Computed values

Q: What does transition-state theory on rev-vdW-DF2//r2SCAN+rVV10 give for the reaction Ru(dmbd)(CO)3 → Ru(dmbd)(CO)2* + CO* (Ru(dmbd)(CO)3 = tricarbonyl(2,3-dimethylbutadiene)ruthenium) at a full inhibitor layer of butylphosphonic acid (bound by BuPO3H2 → PC4H10O3* + ½ H2; 5.4 per nm²) on Cu(111) (clean surface) (supercell area 1.48 nm², p_gas = 10 Pa) (remark: not checked against measurements; a surface atom is drawn up, over an unknown barrier; from a constrained structure, not a true saddle; the inhibitors move aside, over an unknown barrier; with estimated vibrations)?
A: The log10 of the rate constant from the adsorbed state in s⁻¹ at 250 °C is -27.0.

Task: estimate the HSE06 on r2SCAN geometries result for an O atom (bonded to 2 Ga and 1 Zn at 1.85 to 2.08 Å) in amorphous In-Ga-Zn oxide (In:Ga:Zn = 1:1:2) (defect-free, quenched sample 6) (remark: such values missed their lab check; a learned potential made the glass).
Answer: nuclear quadrupole coupling constant C_Q of ¹⁷O -4.23 MHz

Task: estimate the PBE0-D3(BJ) on r2SCAN+rVV10 geometries result for the reaction Ta-O + NH3 → Ta-NH2 + H-O of one molecule with one Ta-O bond in amorphous Ta2O5 (mean over 3 typical bonds) (remark: the same calculation in r2SCAN+rVV10 missed its lab check on reaction energies; a learned potential made the glass; the search is unsure in glasses with a metal; at some sites the attacked bond doesn't fully break).
Answer: reaction energy relative to the gas-phase molecule and the pristine glass (negative = exothermic) 1.10 eV

Q: What does PBEsol + dilute-defect thermodynamics give for nickel on the aluminum site in Al3Ni (space group Pnma) (Al site, Wyckoff 4c) (remark: not checked against measurements)?
A: The effective energy of formation of the defect at low temperature, stoichiometric crystal is 1.45 eV.

Q: What does HSE06 on r2SCAN+rVV10 geometries give for wurtzite Al0.67Sc0.33N with Ga on 8.33% of the cation sites ((0001) film at +1% biaxial strain, one quasi-random Al28Sc16Ga4N48 cell) (remark: this method missed its lab check)?
A: The calculated bandgap energy (counting any defect levels) is 4.32 eV.

Q: What does RPBE on r2SCAN+rVV10 geometries give for one cobalt atom on an unsupported, defect-free monolayer of 1H-MoTe2 (remark: not checked against measurements; a trap on the path costs more to leave)?
A: The energy barrier for passing through the monolayer from the landing site is 0.79 eV.

Q: What does PBEsol ΔSCF on r2SCAN+rVV10 geometries give for a surface O atom (bonded to H and Si, and to Ta of the adsorbate; level with the adsorbate-free surface's top heavy atom) beside the adsorbed product of the step O-TaCl4* + AlMe3 → O-TaMeCl3* + AlMe2Cl (earlier: TaCl5 binds at O-H and loses Cl as HCl) on α-cristobalite SiO2(101) with 4.9 single silanols per nm² (coverage 0.61 per nm²) (remark: its lab check passed, but had no case like this; the product may have lower forms)?
A: The O 1s core-electron binding energy (CEBE) from the adsorbate-free substrate's vacuum level on a scale anchored to one measured line is 539.03 eV and the ΔBE(O 1s) vs. the substrate peak is 1.09 eV.

Task: estimate the PBEsol on r2SCAN+rVV10 geometries result for perovskite-phase NdInO3 (stress-free Pnma crystal, a ≤ b ≤ c along the pseudocubic cell edges) (remark: not checked against measurements).
Answer: mean Z*aa(O) -2.31 e, mean Born effective charge Z*bb of O -2.51 e and Born effective charge along c averaged over all O ions -2.51 e

Q: What does collision theory for hard spheres 5 Å across give for the gas-phase oxidative addition Ir(MeCp) + CH3CH2I → Ir(C2H5)(MeCp)I (remark: not checked against measurements; no saddle was found, and the real rate may be far lower; needs a change of spin, so may be far slower; may be far slower at low pressure; backside and radical paths weren't searched)?
A: The log10 k (upper bound, k in cm³ molecule⁻¹ s⁻¹, singlet path, high-pressure limit, 100 °C) is -9.7, the log10 k (upper bound, k in cm³ molecule⁻¹ s⁻¹, singlet path, high-pressure limit, 200 °C) is -9.6, the log10 k (upper bound, k in cm³ molecule⁻¹ s⁻¹, singlet path, high-pressure limit, 300 °C) is -9.6 and the log10 k (upper bound, k in cm³ molecule⁻¹ s⁻¹, singlet path, high-pressure limit, 400 °C) is -9.5.

Q: What does ωB97M-V//ωB97X-D3(BJ) give for the gas-phase dissociation MoCl5(NHMe2)⁻ → MoCl4(NHMe2)⁻ + Cl (remark: not checked against measurements; far from the other functionals)?
A: The energy of dissociation at 0 K is 2.88 eV.

Q: What does r2SCAN+rVV10 give for the reaction MoF6 → MoF5* + F* (with one of the surface's O pulled off it and onto the Mo in the product's settled form) on amorphous HfO2 with 6.7 OH per nm² (1.19 nm² cell) (remark: one patch of a glass that a learned potential made; other bonds change too)?
A: The net Bader charge of the reacting Hf atom at the TS is 2.73 e, the net Bader charge of the reacting O atom at the TS is -0.96 e, the net Bader charge of the reacting Mo atom at the TS is 3.10 e and the net Bader charge of the reacting F atom at the TS is -0.74 e.

Q: What does DFT-r2SCAN give for N_O in amorphous In-Ga-Zn-O (In:Ga:Zn = 1:4:1) (in place of an O atom that had three Ga nearest neighbors at 1.83, 1.87 and 1.97 Å) (remark: a learned potential made the glass; not checked against measurements, and a related check on crystals missed; a single hole may be bound too weakly; one site in one model)?
A: The effective U parameter (correlation energy) is 0.30 eV.

Q: What does harmonic transition-state theory on optB88-vdW//rev-vdW-DF2 give for the reaction Rh(cod)(Cp)* → Rh(cyclo[CCHCHCHCH])(cod)* + H* on Rh(111) precovered with 3.8 NH per nm² (1.57 nm² cell, cod: 1,5-cyclooctadiene) (remark: the same calculation in rev-vdW-DF2 missed its lab check on clean surfaces' barriers; may be too fast, as any rise to the separated fragments isn't counted)?
A: The log10 of the rate constant of the forward reaction in s⁻¹ at 200 °C is 11.1, the log10 of the rate constant of the forward reaction in s⁻¹ at 300 °C is 11.4 and the log10 of the rate constant of the forward reaction in s⁻¹ at 400 °C is 11.7.

Q: What does CCSD(T)//PBE0-D3(BJ) give for the gas-phase reaction cyclo[C(CH3)(SiH3)CHCHCHCH] → cyclo[CH(CH3)CHCHCHCH] + SiH2 (remark: not checked against measurements)?
A: The reaction enthalpy ΔrH at T = 298 K is 238.3 kJ/mol.

Q: What does harmonic transition-state theory on RPBE//rev-vdW-DF2 give for the reaction CNH* → NH* + C* on Ni-terminated δ-Ni2Si(100) (axes b < a < c)?
A: The log10 of the rate constant of the forward reaction in s⁻¹ at 200 °C is -8.2, the log10 of the rate constant of the forward reaction in s⁻¹ at 300 °C is -4.5, the log10 of the rate constant of the forward reaction in s⁻¹ at 400 °C is -1.9 and the log10(k_rev/s⁻¹) at 300 °C, per site at unit coverages is 4.1.

Q: What does DD-PBE0 give for interstitial Cl in amorphous Ga-Zn-O with an Ga/Zn atomic ratio of 1/1 (at a site where it rests at charge -1 as a chloride ion, with Cl bonded to Zn at 2.26 Å, Zn at 2.38 Å, Ga at 2.67 Å, Fermi level at the conduction band minimum, against ½Cl2) (remark: a learned potential made the glass; not checked against measurements; one site in one model)?
A: The E^f (q = -1) is -1.43 eV.